DFT results

TiCrNiAl (space group F-43m) | LDA | net magnetization: 0.26 Bohr magnetons per atom
O2V (space group P63/mmc) | HSE06+D3(BJ) | net magnetization: 0.33 Bohr magnetons per atom
CrHfN3Nb (space group Imm2) | HSE | net magnetization: 0.43 Bohr magnetons per atom
Co4NiSc5 (space group P4/mmm) | LDA | net magnetization: 0.00 Bohr magnetons per atom
LaMnO6Sb (space group P312) | PBEsol+U | net magnetization: 0.33 Bohr magnetons per atom
Co3GaMg2 (space group R-3m), -2% biaxial strain in the (0001) plane | r2SCAN+rVV10 | net magnetization: 0.70 Bohr magnetons per atom
CoFeNNiZn (space group Pmmm) | r2SCAN+rVV10 | net magnetization: 0.83 Bohr magnetons per atom
AlCoNbNi (space group F-43m), at 1.5 GPa | mBEEF | net magnetization: 0.41 Bohr magnetons per atom